r2SCAN predicts that interstitial Ru in amorphous Ta₄N (starting positions at the largest voids, after relaxation, mean over sites) (remark: a learned potential made the glass) has a net Bader charge on Ru at the saddle point of the lowest-barrier jump of -1.34 e, a Bader volume of Ru at the transition state of the easiest hop of 20.0 Å3, a magnetic moment of Ru at the saddle point of the jump with the lowest migration barrier of 0.0 μ_B and a minimum Ru–neighbour separation at the saddle point of the most facile hop of 2.37 Å.
PW6B95-D3(BJ)//ωB97X-D3(BJ) gives the gas-phase ligand exchange GaF3 + Al(C2H5)3 → Ga(C2H5)F2 + Al(C2H5)2F (remark: not checked against measurements) a heat of reaction ΔH at 298 K of -148.4 kJ mol⁻¹.
PBEsol ΔSCF on r2SCAN+rVV10 geometries gives an N atom (bonded to 3 C; one of 2 alike) of intact adsorbed 1,3-dimethylimidazol-2-ylidene on dehydrated amorphous SiO₂ with strained, exposed Si sites and 1.4 free OH/nm² (surface coverage 0.69 nm⁻²) (remark: its lab check passed, but had no case like this; one small patch, and a learned potential made the glass; the surface is metastable, as it has a lower form) a N 1s BE (vs. E_vac of the adsorbate-free surface, one-point calibration to experiment) of 407.52 eV.
r2SCAN+rVV10 gives a (111) superlattice of perovskite SrTiO3 and LaAlO3 (3 and 1 cation planes in turn, stress-free, space group P1, pseudocubic axes a ≤ b ≤ c) (remark: not checked against measurements) a length of lattice vector a of 3.862 Å, a lattice parameter b of 3.865 Å, a lattice parameter c of 3.872 Å, a formula unit volume V_fu of 57.80 Å3, a mean angle subtended at a shared anion by adjacent octahedral cations of 171.4 ° and a maximum lattice angle deviation from 90° of 0.1 °.
r2SCAN+rVV10 gives the reaction P-O + H2 → P-H + H-O of one molecule with one P-O bond in BPSG with an atomic ratio B:P:Si = 3:2:14 (modeled as Si₂₈B₆P₄O₇₅) (one representative 1.57 Å P–O bond in a 128° P–O–Si linkage, with 4 O ligands on the attacked P and 1 P and 1 Si on the leaving O) (remark: not checked against measurements; the glass is a bond-switching model) an energy of the molecular precursor state relative to the gas-phase molecule plus the empty glass of -0.10 eV.
PBEsol at r2SCAN's lattice gives interstitial N in wurtzite ZnO [P63mc] (charge +1, Cs symmetry, local vibrational mode: the highest of 2, mainly a stretch of O-N) (remark: its lab check passed, but had no case like this) a harmonic vibrational frequency of 1391 cm-1.
ωB97M-V//ωB97X-D3(BJ) gives gaseous HfCl4(py) (name: tetrachloro(pyridine)hafnium) a cation energy change on optimisation from the neutral molecule's geometry of -0.95 eV and a ΔE_relax (anion, neutral geometry → anion geometry) of -0.55 eV.
HSE06 (relaxed in HSE06) predicts that F_O in low-density a-InGaZnO₄ (5.53 g/cm³) (O site originally coordinated by Ga (1.83 Å), two Zn (1.98 and 2.49 Å) and In (2.16 Å)) (remark: a learned potential made the glass; not checked against measurements; one site in one model; in a larger cell the conduction band may take its electrons) has a (+/-) charge transition level below the CBM of -0.51 eV.